Simulation summary

formula & symmetry & case & theory & remark & result \\
\hline
C18H12CuS12 & P-1 & +0.75% biaxial strain in the (010) plane & r2SCAN+D3(BJ) & - & longest center-to-vertex distance in the S coordination polyhedron 1.743 angstrom; ε⊥ (normal to the (010) plane) -0.488 % \\
ordered Zn0.5Cd0.5S0.25Se0.25Te0.5 & Amm2 & - & PBEsol & - & longest center-to-vertex distance in the S coordination polyhedron 2.550 angstrom \\
ordered CdMnS0.5Se1.5 & P1 & +1.2% axial strain in the [001] direction & r²SCAN & - & longest center-to-vertex distance in the S coordination polyhedron 2.561 angstrom; mean lateral strain ε_lat -0.436 % \\
CaMgHg2Zn3S7 & Cm & at 1 GPa & HSE06 & - & longest center-to-vertex distance in the S coordination polyhedron 2.688 angstrom; relative volume variation -1.593 % \\
stibnite antimony(III) sulfide & Pnma & +1.5% (100) biaxial strain & r2SCAN+D3(BJ) & - & longest center-to-vertex distance in the S coordination polyhedron 2.690 angstrom; ε⊥ (normal to the (100) plane) -1.182 % \\
S (sulphur) & P21/c & +1% (010) biaxial strain & r2SCAN+D3(BJ) & - & longest center-to-vertex distance in the S coordination polyhedron 2.200 angstrom \\
Zn6S2Te3Se & P1 & at 4 GPa & HSE06 & - & longest center-to-vertex distance in the S coordination polyhedron 2.353 angstrom; relative volume variation -5.893 % \\
TaW3S4Se4 & Imm2 & -2.4% (010) biaxial strain & r2SCAN+D3(BJ) & - & longest center-to-vertex distance in the S coordination polyhedron 2.427 angstrom; ε⊥ (normal to the (010) plane) 1.014 % \\
AgHgSI & Pmma & +0.8% biaxial strain in the (001) plane & r²SCAN & - & longest center-to-vertex distance in the S coordination polyhedron 2.548 angstrom; ε⊥ (normal to the (001) plane) -1.157 % \\
Sr2Bi2S7 & Imma & at 2 GPa & r²SCAN & doubtful: the cell's symmetry or starting geometry may have kept it from a lower structure & longest center-to-vertex distance in the S coordination polyhedron 3.126 angstrom; relative volume variation -3.285 % \\
ordered ZnS0.5Se0.5 & Cm & -1% axial strain in the [100] direction & r²SCAN & - & longest center-to-vertex distance in the S coordination polyhedron 2.360 angstrom; mean lateral strain ε_lat 0.297 % \\
Ba2ZnS3 & Pnma & +0.8% biaxial strain in the (001) plane & HSE06 & - & longest center-to-vertex distance in the S coordination polyhedron 2.467 angstrom; ε⊥ (normal to the (001) plane) -0.589 % \\
In5As3S3 & Pmm2 & +2.4% (010) biaxial strain & HSE06 & - & longest center-to-vertex distance in the S coordination polyhedron 2.584 angstrom; ε⊥ (normal to the (010) plane) -1.000 % \\
C10H4N2S2 & P21/c & +1% (010) biaxial strain & r2SCAN+D3(BJ) & - & longest center-to-vertex distance in the S coordination polyhedron 1.729 angstrom \\
TaPt2S4Te2 & C2/m & +1.5% (001) biaxial strain & r²SCAN & - & longest center-to-vertex distance in the S coordination polyhedron 2.451 angstrom; ε⊥ (normal to the (001) plane) -1.530 % \\
SnGe6Se3S2Te2 & Imm2 & at 2 GPa & r²SCAN & - & longest center-to-vertex distance in the S coordination polyhedron 3.134 angstrom; relative volume variation -5.091 % \\